Simulation summary

When the H-Mg pair (Hᵢ–Mg_Al) in theta-Al₂O₃ (charge -1, spin 1/2, on the Al site with 6 O at a mean 1.93 Å, about C1 symmetry, nucleus: Mg with 6 O at 1.97 to 2.12 Å, part of the defect, 2.52 Å from the atom with the most spin) is calculated with HSE06 (remark: this charge is never the stable one; the isotropic part lacks core polarization), the smallest-magnitude principal value of the ²⁵Mg hyperfine tensor is 0.59 MHz, the magnesium-25 hyperfine interaction along the principal axis of second-strongest coupling is 0.97 MHz and the ²⁵Mg principal hyperfine coupling constant of largest magnitude is 1.10 MHz.
When the vacancy-Ti pair (VO–TiMg) in B1 MgO (charge 0, spin 1, about C4v symmetry, nucleus: Mg with 6 O at 2.09 to 2.11 Å, 3.07 Å from the atom with the most spin, mean of 4 alike) is calculated with HSE06 (remark: the isotropic part lacks core polarization), the smallest-magnitude principal value of the ²⁵Mg hyperfine tensor is -0.18 MHz, the magnesium-25 hyperfine interaction along the principal axis of second-strongest coupling is -0.20 MHz and the ²⁵Mg principal hyperfine coupling constant of largest magnitude is -0.62 MHz.
When As on Si's site next to Mg on Si's site in 4H-SiC (P63mc) (4H polytype, charge +1, spin 1, on the hexagonal site of Si and the quasi-cubic site of Si, about Cs symmetry, nucleus: Mg with 4 C at 2.07 to 2.13 Å, part of the defect, 2.13 Å from the atom with the most spin) is calculated with HSE06 (remark: the isotropic part lacks core polarization), the smallest-magnitude principal value of the ²⁵Mg hyperfine tensor is 6.90 MHz, the magnesium-25 hyperfine interaction along the principal axis of second-strongest coupling is 7.28 MHz and the ²⁵Mg principal hyperfine coupling constant of largest magnitude is 12.6 MHz.